Simulation summary

Formula & Case & Functional & Remark & Result \\
\hline
InGaZnO$_4$ quenched into the amorphous state at 270 K ps⁻¹ & O atom (neighbours Ga at 1.84 Å (which has 4 O), In at 2.15 Å (6 O), In at 2.18 Å (4 O); 3.61 Å from the defect) at an O vacancy holding one H (charge -1; as H on metal; the missing O was bonded to 2 In and 1 Ga; nearest metals In at 1.8 Å, Ga at 2.1 Å, In at 2.4 Å, In at 3.5 Å and Ga at 3.5 Å) & r²SCAN & not checked against measurements; a learned potential made the glass; it may ionize in a larger cell; metals trap two of the electrons, and in HSE06 such forms are almost never as stable as charge +1; without the cell's charged background, about 0.2 eV higher per unit of positive charge; with the core hole its sign may differ & O 1s binding energy shift in the initial-state approximation, relative to the O mean in the pristine film -0.48 eV; initial-state oxygen 1s core-electron binding energy minus that of the same atom without the defect -0.69 eV \\
CH$_3$C(C)CH$_2$ adsorbed on the Mo (110) facet & - & r2SCAN+rVV10//rev-vdW-DF2 & the same calculation in rev-vdW-DF2 missed its lab check & formation energy relative to CH$_4$(g) and H$_2$(g) 2.60 eV \\
subsurface interstitial B under the Al/Ni-terminated NiAl(110) surface & 1.4 B atoms/nm², most stable site up to 2.15 Å deep & rev-vdW-DF2 & this method missed its lab check on pure metals & reaction energy ΔE for BH$_3$(g) → absorbed B + 3/2 H$_2$(g) (ΔE < 0 exothermic) 0.29 eV; ΔE vs. B(ads) 0.64 eV \\
clean anatase TiO$_2$(101) with adsorbed SiH$_2$ & intact molecule, surface coverage 0.86 nm^-2 & r2SCAN+rVV10 & the gap nearly closes, so it's sensitive to the cell and method & total Bader charge summed over the adsorbate atoms, net of nuclear charge 1.67 e; ΔE$_{vac}$ on adsorption -0.68 eV \\
clean TiN (100) facet & reaction [C4H9S]* + Ru(dmbd)(CO)3 → [C4H9S]Ru(dmbd)(CO)2* + CO (Ru(dmbd)(CO)3 = tricarbonyl(2,3-dimethylbutadiene)ruthenium) at a full inhibitor layer of butanethiol (bound by BuSH → C4H9S* + ½ H2; 5.6 per nm²), less one molecule per cell,, at a gas pressure of 10 Pa, in a 1.78 nm² simulation cell & transition-state theory on r2SCAN+rVV10 & not checked against measurements; a spectator ligand has slipped on or left its metal; from a constrained structure, not a true saddle; its electronic state is in doubt; the reference layer relaxed to a lower form; the separated products may be too high; with estimated vibrations & log10 of the net turnover frequency in s⁻¹ at 150 °C, neglecting competing reactions -30.1; log10 of the net turnover frequency in s⁻¹ at 250 °C, neglecting competing reactions -25.0; log10 of the net turnover frequency in s⁻¹ at 350 °C, neglecting competing reactions -21.5 \\
amorphous In$_2$O$_3$ & In atom (neighbours O at 2.09, 2.12, 2.20 and 2.20 Å; H at 1.73 Å; nearest metal In at 3.07 Å; 1.73 Å from the defect) at interstitial H (charge -1; as H on metal; nearest metals In at 1.7 Å, In at 2.0 Å, In at 3.0 Å, In at 3.1 Å and In at 3.1 Å) & HSE06 on r2SCAN geometries & such values missed their lab check, which had only other elements; a learned potential made the glass; usually not the lowest form at this charge; includes a lasting rearrangement of the glass & ¹¹⁵In NMR quadrupolar coupling parameter C_Q -200 MHz; quadrupole asymmetry parameter η 0.07 \\
bare Pd(111) & N atom (in C2H6N; bonded to 2 C, and to 2 Pd of the surface) of the adsorbed product of the step SiMe3(NMe2) → SiMe3* + NMe2*, coverage 0.95 per nm² & RPBE ΔSCF on r2SCAN+rVV10 geometries & not checked against measurements; the product may have lower forms & N 1s core-electron binding energy shift (ΔCEBE) from N with 2 C and one Si as bonded neighbours in an isolated DMATMS molecule, adsorbate-free work function added -0.61 eV \\
monoclinic P21/c ZrO$_2$ with 6.25% Ge substitution on the cation sublattice and 3.12% uncompensated vacancies on the O sublattice & zero pressure, one Zr$_{30}$Ge$_2$O$_{62}$ SQS & LDA & not checked against measurements & direction-averaged clamped-strain static permittivity 20.1; one third of the trace of the optical dielectric tensor 5.44; minimum principal static dielectric constant (clamped, constant strain) 17.4; second-largest principal static permittivity at constant strain 20.7; ε$_{max}$^S (static, largest principal value) 22.1 \\
a single Rh adatom at a B step (with a triangular microfacet), with Si in every second site of its edge, of Rh(111) & - & GGA-PBEsol & the same calculation in r2SCAN+rVV10 missed its lab check on barriers; the added element's arrangement is assumed & diffusion barrier for hops on the terrace above the step 0.188 eV; activation energy for adatom hopping along the foot of the step 1.041 eV; E$_a$ for step descent by hopping (initial state at the upper step edge) 0.383 eV; Ehrlich–Schwoebel barrier for hopping (step-descent saddle energy minus terrace saddle energy) -0.390 eV; exchange barrier for interlayer transport down the step, measured from the upper-edge site 0.231 eV; Ehrlich–Schwöbel barrier via atomic exchange (saddle-point energy at the step minus that on the terrace) -0.543 eV \\
SiOCH, modeled as methylated amorphous SiO$_2$ with 2.8 Si-CH$_3$ and 1.4 OH per nm² & reaction [C4H12NSi]* + Ru(chd)(CO)3 → [C4H12NSi]Ru(chd)(CO)2* + CO (Ru(chd)(CO)3 = tricarbonyl(1,3-cyclohexadiene)ruthenium) at a full inhibitor layer of bis(dimethylamino)dimethylsilane (bound by SiMe2(NMe2)2 + H* → SiC4H12N* + C2H7N; 0.7 per nm²), A = 1.45 nm² per cell & rev-vdW-DF2//r2SCAN+rVV10 & not checked against measurements; an unconfirmed saddle; one patch of a glass that a learned potential made; the slab may have a lower form & TS energy relative to separated reactants 1.31 eV; activation barrier relative to the adsorbed state 1.87 eV \\
initially bare Si0.5Ge0.5(100), with buckled dimers (p(2×2)), after adsorbing 9.8 F per nm² & removal of one surface atom as SiF4(g), surface area of 1.23 nm² per cell & rev-vdW-DF2//r2SCAN+rVV10 & not checked against measurements; a rebuilt layer, which a real surface needn't reach; an upper bound; one random arrangement of the alloy & energy of removal at the most favourable site found, using surface ligands where any are needed 1.22 eV \\
aqueous cleavage of the B-O bond of B(OH)2-OSi(OH)3 (a cluster model of borosilicate glass) by HF with acetic acid & associative mechanism, 3 additional explicit waters, preformed etchant complex at 1 mol/L & LC-ωPBE-D3(BJ)/SMD//B3LYP-D4 & this method missed its lab check & G$_{rel}$ of the reactant complex (RC) at 25 °C, with the infinitely separated reactants set to zero 14.5 kJ/mol; activation free energy from the separated reactants to the first transition state (B–F bond formation) at 25 °C 43.1 kJ/mol; relative Gibbs energy of intermediate 1 (adduct, 25 °C, separated reactants = 0) 20.5 kJ/mol; relative Gibbs energy of the adduct INT2 (25 °C, separated reactants as zero) 7.7 kJ/mol; Gibbs free energy change at 25 °C from the separated reactants to the third transition state (2 H transfers) 21.5 kJ/mol; relative Gibbs energy of intermediate 3 (adduct, 25 °C, separated reactants = 0) 26.3 kJ/mol \\